| formula | system | functional | largest Co-Co bond length change upon adsorption [Å] |
|---|---|---|---|
| dicobalt hexacarbonyl tert-butylacetylene adsorbed on bare bixbyite Y2O3(111) | intact molecule, surface coverage 0.52 nm^-2 | r2SCAN+rVV10 | 0.054 |